Q: What does DFT-HSE06 give for Be2CdZn2Te5 [R3m]?
A: The computed lowest direct bandgap is 2.353 eV and the orientationally averaged effective hole mass (harmonic average) is 0.374 m0.

Task: estimate the DFT-PBEsol result for Nb3Ru2Mo4 [P-3m1].
Answer: K0 255 GPa

Q: What does MACE-MPA-0 (machine-learned potential) give for TaNb5N6 [#187] (remark: without LO-TO splitting)?
A: The highest phonon wavenumber at q = 0 (without LO–TO splitting) is 621 cm⁻¹.

Task: estimate the OFR2 result for VFeP [#194].
Answer: volume 11.1 Å³ per atom

Task: estimate the GW (G0W0@HSE06) result for Ca2PF [#59] (+1% (001) biaxial strain).
Answer: computed lowest direct bandgap 2.705 eV

Task: estimate the DFT-HSE06 result for YNi3Ag2 [#191].
Answer: lowest zone-center optical phonon frequency (negative if imaginary) -70.10 cm⁻¹

Q: What does PET-OMAD-S (machine-learned potential) give for LuTa2Ru3 [P4/mmm]?
A: The lowest zone-center optical phonon frequency (negative if imaginary) is 67.89 cm⁻¹.

Q: What does DFT-PBEsol give for TiIrCuAl [#216]?
A: The volume is 13.8 Å³ per atom.

Q: What does MACE-MPA-0 (machine-learned potential) give for TaNbW2C2 [#156]?
A: The formation energy is -0.32 eV/atom.

Q: What does DFT (LDA) give for PtAl [C2/m]?
A: The density of states within about 0.2 eV of the Fermi energy is 0.192 states/eV per atom, the mean magnitude of the group velocity on the Fermi surface is 7.629 10⁵ m/s, the ħω_p (directional average) is 4.905 eV and the directionally averaged resistivity–mean free path product is 18.31 10⁻¹⁶ Ω m².

Q: What does SCAN+rVV10 give for ScPd2In2 [#164]?
A: The density of states within about 0.2 eV of the Fermi energy is 0.316 states/eV per atom.

Task: estimate the PET-MAD-S 1.6 (machine-learned potential) result for VAg3Cu2 [#123] (remark: not the ground state).
Answer: elastic stiffness c44 65.11 GPa, Poisson's ratio from the Hill-averaged bulk and shear moduli 0.342, polycrystalline P-wave velocity 4.393 km/s, transverse acoustic velocity vT in polycrystalline form 2.155 km/s and θD^el 293.8 K

Q: What does r²SCAN+rVV10 give for Ni5SbTe2 [#139]?
A: The volume is 16.9 Å³ per atom.

Task: estimate the DFT-PBEsol result for Li2LaBiTe4 [#10].
Answer: K0 33 GPa

Q: What does r²SCAN+D3(BJ) give for Mg2Zn3Se4Te [R3m]?
A: The computed energy band gap is 1.17 eV.

Q: What does DFT-PBEsol give for ordered Ba0.25Ca0.75O [#221]?
A: The volume is 15.8 Å³ per atom.